Simulation summary

Within PBEsol, γ-Ca₂SiO₄ [No. 62] is found to have a heat of formation of -3.15 eV per atom. In experiments on it, the formation enthalpy is -2253 kJ/mol (γ, 298 K).
Within vdW-DF2, BaCuBi [P-6m2] is found to have a heat of formation of -0.65 eV per atom.
Within PBEsol, Ti4Nb3MoN4 [I4mm] is found to have a heat of formation of -1.16 eV per atom.
In5P3AsSb [R3m] was studied in r2SCAN+D4, where its heat of formation equals -0.30 eV per atom.